Computed values

* TaTiW2Mo2 (I4/mmm): LDA (remark: doubtful: it includes the strain energy of another functional's geometry) energy of mixing from TaW3Mo2 and TaTi3Mo2 in the P4/mmm structure -60.81 meV/atom